First-principles data

La2CoRu2Ni (C2/m) / PBEsol+DMFT / computed band gap: 0.00 eV
Y₃Co₃Ge (Cmcm) / r²SCAN / density of states N(E) averaged over approximately E_F ± 0.4 eV: 1.057 states/eV per atom / G_H: 30.37 GPa / polycrystalline Young's modulus (Hill): 82.60 GPa / Poisson's ratio (Voigt–Reuss–Hill average): 0.360 / polycrystalline P-wave velocity: 4.569 km s⁻¹ / aggregate shear-wave velocity V_S: 2.138 km s⁻¹
ZnNi5 (Cmmm), +1.5% uniaxial strain along [100] / HSE06 / density of states N(E) averaged over approximately E_F ± 0.2 eV: 0.340 states/eV per atom / spin polarization around the Fermi energy: -41.67 % / maximum spin magnetic moment on a single atom: 0.784 Bohr magnetons
AgAuCu3In (P-3m1), P-3m1 order with 100% unlike pairs / AM05 / computed band gap: 0.00 eV
TiSn₃SSe₇ (P3m1), +1.5% biaxial strain in the (0001) plane / HSE06+D3 / computed smallest valence-to-conduction band gap at the same k-point: 1.052 eV / total energy per atom referenced to zero strain: 5.013 meV atom⁻¹ / average in-plane normal stress (+ tensile, − compressive): 1.959 GPa
μ-Nb₇Co₆, at 12 GPa / PET-OMAD-S (machine-learned potential) / V/N: 13.1 Å³ per atom
Sb₂S₇ (P1̄) / LAK / computed smallest valence-to-conduction band gap at the same k-point: 1.609 eV
Ag₂ZnSiO₄ (I4̄) / PBEsol / strong-absorption onset (α = 10 μm⁻¹): 3.383 eV / reflectance R at λ = 589 nm: 13.47 % / n at 589 nm: 2.125 / 589 nm extinction coefficient: 0.240 / n at 193 nm: 2.172 / 193 nm extinction coefficient: 0.799